Zr2W3Si (2 1 0) surface in P4_332
functional: DFT-r2SCAN
surface energy: 2.7 J/m2

tantalum oxynitride (100) [P2_1/c]/carbon(100) [Fd-3m] heterojunction
functional: r²SCAN+rVV10 with HSE06 band edges
valence band step from C to TaON: -1.66 eV
conduction band step from C to TaON: -3.89 eV

gallium/gallium phosphide (110) contact
functional: r²SCAN with HSE06 band edges
remark: this method failed a lab check: a barrier's change between two contacts on one III–V crystal; this method failed a lab check: a barrier's change between two nitrides or other such compounds on Si or Ge
Schottky barrier to the conduction band: 1.44 eV
Schottky barrier to the valence band: 0.797 eV

film of lithium chloride (100) [Fm-3m] on barium sulfide (100) [Fm-3m]
functional: r²SCAN+rVV10
ideal work of separation (W_sep): 0.341 J/m2
shortest distance across the interface: 2.43 angstrom
interface dipole: 0.377 eV

Fm-3m K2SiF6(111) on P-3m1 MgCl2(0001)
functional: r²SCAN+rVV10 with HSE06 band edges
valence band step from MgCl2 to K2SiF6: -0.673 eV
conduction band step from MgCl2 to K2SiF6: 2.53 eV

yttrium fluorosulfide (10-10) [P6_3/mmc]/SiGe(110) [F-43m] heterojunction
functional: r²SCAN+rVV10 with HSE06 band edges
valence band step from SiGe to YSF: -2.23 eV
conduction band step from SiGe to YSF: 0.291 eV

P4/mbm Ta3B2(100) on Imma Zn2SnO4(001) [spinel (100)]
functional: r²SCAN+rVV10
remark: this method failed a lab check: work of separation
ideal work of separation (W_sep): 4.15 J/m2

CaLa/hafnium silicate interface
functional: r²SCAN with HSE06 band edges
remark: a learned potential made the glass; doubtful
Schottky barrier to the valence band: 5.13 eV

film of platinum(111) [Fm-3m] on zinc fluoride (101) [P4_2/mnm]
functional: r²SCAN+rVV10
remark: this method failed a lab check: work of separation
ideal work of separation (W_sep): 0.803 J/m2

film of ruthenium(0001) [P6_3/mmc] on scandium trialuminide (111) [Pm-3m], lattice match 2
functional: r²SCAN+rVV10
ideal work of separation (W_sep): 4.34 J/m2
shortest distance across the interface: 2.43 angstrom
contact potential difference Φ(Ru) − Φ(ScAl3): 0.654 eV

cadmium sulfide (110) [F-43m]/praseodymium bromide (10-10) [P6_3/m] heterojunction
functional: r²SCAN+rVV10 with HSE06 band edges
remark: 4f levels left out
valence band step from PrBr3 to CdS: 1.05 eV
conduction band step from PrBr3 to CdS: -1.15 eV

Pd4P in Cmmm
functional: the RPA on formation and cohesion (on r²SCAN's orbitals)
RPA formation energy: -0.38 eV atom⁻¹
cohesive energy in the random-phase approximation: 3.91 eV atom⁻¹

P6/mmm YCu5(0001) on Fm-3m CdF2(111)
functional: r²SCAN+rVV10
shortest distance across the interface: 2.12 angstrom
interface dipole: -0.411 eV

film of silver bromide (110) [Fm-3m] on silicon triboride (110) [Imma], lattice match 2
functional: r²SCAN+rVV10
ideal work of separation (W_sep): 1.51 J/m2
shortest distance across the interface: 2.05 angstrom
interface dipole: 0.775 eV

copper monotelluride (001) [Pmmn]/hafnium oxide (111) [P2_1/c] contact
functional: r²SCAN+rVV10 with HSE06 band edges
remark: this method failed a lab check: a barrier's change between two metals on one substrate
Schottky barrier to the conduction band: 2.63 eV
Schottky barrier to the valence band: 3.03 eV

Fm-3m Au(100) on Fm-3m NiO(100)
functional: r²SCAN+rVV10
remark: this method failed a lab check: work of separation
ideal work of separation (W_sep): 1.28 J/m2

ScAlO3 perovskite in Pnma
functional: DFT-r2SCAN
heat of formation: -3.6 eV atom⁻¹

film of niobium diselenide (0001) [P6_3/mmc] on vanadium dihydride (111) [Fm-3m]
functional: r²SCAN+rVV10
ideal work of separation (W_sep): 0.895 J/m2
shortest distance across the interface: 2.39 angstrom
contact potential difference Φ(NbSe2) − Φ(VH2): 1.20 eV

titanium nitride (001)/Zr-terminated strontium zirconate (010)
functional: r²SCAN+rVV10
remark: this method failed a lab check: a work of adhesion's change between two substrates
separation work: 2.43 J/m2
work of adhesion (limited to the metal's work of cohesion): 2.43 J/m2

I4/mmm In(110) on P63mc AlN(10-10), fit 2
functional: r²SCAN+rVV10
remark: this method failed a lab check: work of separation
ideal work of separation (W_sep): 1.27 J/m2

film of barium hydride chloride (001) [P4/nmm] on potassium chloride (100) [Fm-3m], lattice match 2
functional: r²SCAN+rVV10
ideal work of separation (W_sep): 0.179 J/m2
shortest distance across the interface: 3.16 angstrom
interface dipole: 0.707 eV

ruthenium(0001)/zinc oxide (11−20)
functional: r²SCAN+rVV10
remark: this method failed a lab check: a work of adhesion's change between two substrates
separation work: 1.85 J/m2
work of adhesion (limited to the metal's work of cohesion): 1.85 J/m2
Young's contact angle: 116 °

film of molybdenum dioxide (10-1) [P2_1/c] on tin monosulfide (100) [Pnma]
functional: r²SCAN+rVV10
shortest distance across the interface: 2.68 angstrom
interface dipole: 1.48 eV

In0.25Ga0.75As0.3125P0.6875/In0.5Al0.5P heterojunction on GaAs(001)
functional: HSE06 + SOC
conduction band step from In0.25Ga0.75As0.3125P0.6875 to In0.5Al0.5P: 0.00840 eV
valence band step from In0.5Al0.5P to In0.25Ga0.75As0.3125P0.6875: 0.483 eV
calculated bandgap of In0.25Ga0.75As0.3125P0.6875: 1.71 eV
calculated bandgap of In0.5Al0.5P: 2.20 eV